Computed values

Within transition-state theory with Eckart tunneling on PBE0-D3(BJ)//ωB97X-D3(BJ), the gas-phase silylation reaction Al(CH3)3 + SiHCl3 → Al(SiCl3)(CH3)2 + CH4 (remark: not checked against measurements) is found to have a log10 k_HPL at 100 °C (k in cm³/molecule/s) of -26.9, a log10 k_HPL at 200 °C (k in cm³/molecule/s) of -24.4, a log10 k_HPL at 300 °C (k in cm³/molecule/s) of -22.6 and a log10 k_HPL at 400 °C (k in cm³/molecule/s) of -21.4.
the gas-phase reaction Si(OCH3)3(CH2CH2CH3) + HOSiH2OSiH2OH → Si(OCH3)2(CH2CH2CH3)(OSiH2OSiH2OH) + CH3OH (path: proton relay through the neighboring OH; second reactant: a molecular model of a pair of neighbouring silanols; surface modeled: silica) was studied in transition-state theory with Eckart tunneling on PBE0-D3(BJ)//ωB97X-D3(BJ) (remark: not checked against measurements; the direct proton transfer may be lower), where its log10 k_HPL at 100 °C (k in cm³/molecule/s) equals -28.1, its log10 k_HPL at 200 °C (k in cm³/molecule/s) equals -26.2, its log10 k_HPL at 300 °C (k in cm³/molecule/s) equals -24.9 and its log10 k_HPL at 400 °C (k in cm³/molecule/s) equals -23.9.
Within transition-state theory with Eckart tunneling on ωB97M-V//ωB97X-D3(BJ), the gas-phase ligand exchange Ru(C2H5)Cp(CO)2 + AlH(CH3)2 → RuHCp(CO)2 + Al(C2H5)(CH3)2 (remark: not checked against measurements) is found to have a log10 k_HPL at 100 °C (k in cm³/molecule/s) of -31.5, a log10 k_HPL at 200 °C (k in cm³/molecule/s) of -28.2, a log10 k_HPL at 300 °C (k in cm³/molecule/s) of -25.9 and a log10 k_HPL at 400 °C (k in cm³/molecule/s) of -24.3.
the gas-phase protolysis Ir(acac)(cod) + HI → Ir(cod)I + Hacac (Hacac: acetylacetone (enol), acac: acetylacetonate, cod: 1,5-cyclooctadiene) was studied in transition-state theory with Eckart tunneling on r2SCAN-D4//ωB97X-D3(BJ) (remark: the same calculation in ωB97M-V missed its lab check on rates), where its log10 k_HPL at 100 °C (k in cm³/molecule/s) equals -16.4, its log10 k_HPL at 200 °C (k in cm³/molecule/s) equals -15.8, its log10 k_HPL at 300 °C (k in cm³/molecule/s) equals -15.4 and its log10 k_HPL at 400 °C (k in cm³/molecule/s) equals -15.1.
Within transition-state theory with Eckart tunneling on CCSD(T)//ωB97X-D3(BJ), the reaction of SiCl4 with CH3CH(CH3)OH to form SiCl3OCH(CH3)2 and HCl in the gas phase (remark: the same calculation in ωB97M-V missed its lab check on rates; part of the path wasn't followed, so the barrier may be higher) is found to have a log10 k_HPL at 100 °C (k in cm³/molecule/s) of -24.0, a log10 k_HPL at 200 °C (k in cm³/molecule/s) of -22.2, a log10 k_HPL at 300 °C (k in cm³/molecule/s) of -20.9 and a log10 k_HPL at 400 °C (k in cm³/molecule/s) of -20.0.
Within transition-state theory with Eckart tunneling on PW6B95-D3(BJ)//ωB97X-D3(BJ), the gas-phase reaction HfCpCl3 + Si(OH)(OSiH3)3 → Hf(OSi(OSiH3)3)Cl3 + CpH (second reactant: a molecular model of a lone silanol; surface modeled: silica) (remark: not checked against measurements; another of the model's groups binds in the highest saddle, which may lie too low) is found to have a log10 k_HPL at 100 °C (k in cm³/molecule/s) of -24.7, a log10 k_HPL at 200 °C (k in cm³/molecule/s) of -23.5, a log10 k_HPL at 300 °C (k in cm³/molecule/s) of -22.6 and a log10 k_HPL at 400 °C (k in cm³/molecule/s) of -21.9.
the gas-phase abstraction HfCl4 + CH3 → HfCl3 + CH3Cl was studied in transition-state theory with Eckart tunneling on CCSD(T)//ωB97X-D3(BJ) (remark: not checked against measurements; strong spin-orbit coupling is left out; its basis overbinds saddles with such heavy atoms, so the barrier is probably too low), where its log10 k_HPL at 100 °C (k in cm³/molecule/s) equals -30.7, its log10 k_HPL at 200 °C (k in cm³/molecule/s) equals -26.7, its log10 k_HPL at 300 °C (k in cm³/molecule/s) equals -24.1 and its log10 k_HPL at 400 °C (k in cm³/molecule/s) equals -22.4.
the gas-phase protolysis Ir(EtCp)(chd) + HCl → Ir(chd)Cl + EtCpH (EtCpH: 1-ethylcyclopentadiene, chd: 1,3-cyclohexadiene) was studied in transition-state theory with Eckart tunneling on PW6B95-D3(BJ)//ωB97X-D3(BJ) (remark: the same calculation in ωB97M-V missed its lab check on rates), where its log10 k_HPL at 100 °C (k in cm³/molecule/s) equals -29.1, its log10 k_HPL at 200 °C (k in cm³/molecule/s) equals -25.8, its log10 k_HPL at 300 °C (k in cm³/molecule/s) equals -23.6 and its log10 k_HPL at 400 °C (k in cm³/molecule/s) equals -22.1.
Within transition-state theory with Eckart tunneling on r2SCAN-D4//ωB97X-D3(BJ), the gas-phase reaction HfCpCl3 + SiH3OH → Hf(OSiH3)CpCl2 + HCl (second reactant: a molecular model of a lone silanol, in its smallest model; surface modeled: silica) (remark: not checked against measurements) is found to have a log10 k_HPL at 100 °C (k in cm³/molecule/s) of -16.3, a log10 k_HPL at 200 °C (k in cm³/molecule/s) of -16.1, a log10 k_HPL at 300 °C (k in cm³/molecule/s) of -16.0 and a log10 k_HPL at 400 °C (k in cm³/molecule/s) of -15.9.
Within transition-state theory with Eckart tunneling on ωB97M-V//ωB97X-D3(BJ), the gas-phase addition reaction of MoOCl3 with NH3 giving Mo(NH2)(OH)Cl3 (remark: not checked against measurements; may be far slower at low pressure; the pair may be trapped as a complex) is found to have a log10 k_HPL at 100 °C (k in cm³/molecule/s) of -28.2, a log10 k_HPL at 200 °C (k in cm³/molecule/s) of -25.4, a log10 k_HPL at 300 °C (k in cm³/molecule/s) of -23.4 and a log10 k_HPL at 400 °C (k in cm³/molecule/s) of -22.0.
Within transition-state theory with Eckart tunneling on PBE0-D3(BJ)//ωB97X-D3(BJ), the gas-phase silylation YCl3 + Si2H6 → Y(SiH3)Cl2 + SiH3Cl (remark: not checked against measurements) is found to have a log10 k_HPL at 100 °C (k in cm³/molecule/s) of -28.0, a log10 k_HPL at 200 °C (k in cm³/molecule/s) of -24.3, a log10 k_HPL at 300 °C (k in cm³/molecule/s) of -22.3 and a log10 k_HPL at 400 °C (k in cm³/molecule/s) of -21.1.
Within transition-state theory with Eckart tunneling on PBE0-D3(BJ)//ωB97X-D3(BJ), the gas-phase reaction Si(CH3)3(OCH3) + B(OH)(OSiH3)2 → Si(CH3)3(OB(OSiH3)2) + CH3OH (second reactant: a molecular model of boron's hydroxyl; surface modeled: silica) (remark: not checked against measurements) is found to have a log10 k_HPL at 100 °C (k in cm³/molecule/s) of -31.5, a log10 k_HPL at 200 °C (k in cm³/molecule/s) of -28.3, a log10 k_HPL at 300 °C (k in cm³/molecule/s) of -26.3 and a log10 k_HPL at 400 °C (k in cm³/molecule/s) of -24.8.
the gas-phase ligand exchange MoH2Cp2 + Al(CH3)2Cl → MoHCp2Cl + AlH(CH3)2 was studied in transition-state theory with Eckart tunneling on ωB97M-V//ωB97X-D3(BJ) (remark: not checked against measurements), where its log10 k_HPL at 100 °C (k in cm³/molecule/s) equals -28.9, its log10 k_HPL at 200 °C (k in cm³/molecule/s) equals -26.1, its log10 k_HPL at 300 °C (k in cm³/molecule/s) equals -24.3 and its log10 k_HPL at 400 °C (k in cm³/molecule/s) equals -22.9.
the gas-phase reaction CoCp(CO)2 + C6H5OH → Co(OC6H5)(CO)2 + CpH (second reactant: a molecular model of a phenolic hydroxyl; surface modeled: an oxidised carbon mask, or a resist) was studied in transition-state theory with Eckart tunneling on PW6B95-D3(BJ)//ωB97X-D3(BJ) (remark: not checked against measurements; needs a change of spin, so may be far slower), where its log10 of the high-pressure rate constant k_∞ (cm³ molecule⁻¹ s⁻¹) on the triplet potential energy surface at T = 100 °C equals -28.4, its log10 of the high-pressure rate constant k_∞ (cm³ molecule⁻¹ s⁻¹) on the triplet potential energy surface at T = 200 °C equals -25.5, its log10 of the high-pressure rate constant k_∞ (cm³ molecule⁻¹ s⁻¹) on the triplet potential energy surface at T = 300 °C equals -23.6 and its log10 of the high-pressure rate constant k_∞ (cm³ molecule⁻¹ s⁻¹) on the triplet potential energy surface at T = 400 °C equals -22.2.
the bimolecular gas-phase abstraction step O + SiH(CH3)3 → Si(CH3)3 + OH was studied in transition-state theory with Eckart tunneling on CCSD(T)//ωB97X-D3(BJ) (remark: this method's rates of abstraction were about tenfold off measurements; a lower saddle may exist), where its log10 k_HPL at 100 °C (k in cm³/molecule/s) equals -12.7, its log10 k_HPL at 200 °C (k in cm³/molecule/s) equals -12.4, its log10 k_HPL at 300 °C (k in cm³/molecule/s) equals -12.2 and its log10 k_HPL at 400 °C (k in cm³/molecule/s) equals -12.0.
the reaction of TiBr4 with N2H4 to form Ti(NH2NH)Br3 and HBr in the gas phase was studied in transition-state theory with Eckart tunneling on r2SCAN-D4//ωB97X-D3(BJ) (remark: the same calculation in ωB97M-V missed its lab check on rates; one step's saddle wasn't found in DFT), where its log10 k_HPL at 100 °C (k in cm³/molecule/s) equals -10.9, its log10 k_HPL at 200 °C (k in cm³/molecule/s) equals -11.5, its log10 k_HPL at 300 °C (k in cm³/molecule/s) equals -11.8 and its log10 k_HPL at 400 °C (k in cm³/molecule/s) equals -12.1.